In experiments on Al4C3 (R-3m), the density is 2.95 g/cm³ (D71).
Task: estimate the r2SCAN meta-GGA result for rhombohedral Al$_4$C$_3$.
Answer: density 2.98 g/cm³, energy above competing phases -220 meV/atom and cohesive energy 5.54 eV/atom

Task: estimate the r2SCAN meta-GGA result for H$_2$O$_2$Sr (Pnma).
Answer: density 3.47 g/cm³, energy above competing phases -53 meV/atom and cohesive energy 4.40 eV/atom

Task: estimate the r2SCAN meta-GGA result for CoPtTi (Pmmn).
Answer: density 11.49 g/cm³, energy above competing phases 52 meV/atom, cohesive energy 5.65 eV/atom and states at Fermi level 0.56 per eV per atom

Q: What does r2SCAN meta-GGA give for BiO$_6$OsSr$_2$ (C2/m)?
A: The density is 7.70 g/cm³, the energy above competing phases is 29 meV/atom and the cohesive energy is 5.14 eV/atom.

In experiments on CaO4Se (tetragonal, I41/a), the density is 3.93 g/cm³.
Task: estimate the r2SCAN meta-GGA result for CaO$_4$Se (Pnma).
Answer: density 3.28 g/cm³, energy above competing phases 29 meV/atom and cohesive energy 4.45 eV/atom

Q: What does r2SCAN+U give for FeNbO$_6$Zr (P4$_2$nm)?
A: The density is 5.29 g/cm³ and the energy above competing phases is 51 meV/atom.

Task: estimate the r2SCAN meta-GGA result for Mo2Cr21C6 (Fm-3m) (no spin).
Answer: density 7.63 g/cm³, cohesive energy 4.39 eV/atom and states at Fermi level 0.648 per eV per atom

Q: What does r2SCAN meta-GGA give for STi$_3$ (Cmcm)?
A: The density is 4.83 g/cm³, the energy above competing phases is -12 meV/atom and the states at Fermi level is 0.64 per eV per atom.